Task: estimate the DFT-PBE result for Zn4SSe2Te [I-4] (uniaxial [100] strain of +2.25%).
Answer: calculated band gap 1.09 eV

Task: estimate the HSE06@PBE result for Al2GaAs3 [I-4m2] ((110)-plane biaxial strain: +3%, cell clamped out of plane).
Answer: calculated band gap 1.71 eV

Q: What does DFT-PBE give for Na2Ti2Sb2O [I4/mmm] (biaxial ε_∥ = +1.2%, (001) plane)?
A: The calculated band gap is 0.00 eV.

Q: What does DFT-PBE give for Ba5P4 [Pnma] (under uniaxial strain of +1.6% in the [001] direction, other dimensions fixed)?
A: The calculated band gap is 0.93 eV.